With DFT-r2SCAN, we obtain for a complex of magnesium replacing hafnium and lanthanum replacing hafnium (Mg_Hf–La_Hf) in polar orthorhombic HfO2 (Pca2_1) (in its lowest form at each charge) (remark: the supercell may bias an open shell's anisotropy; not checked against measurements) a slope of the formation energy with tensile biaxial strain in the (001) plane (charge 0) of -143 meV/% and a slope of the formation energy with tensile strain under uniaxial stress along [100] (charge 0) of 69 meV/%.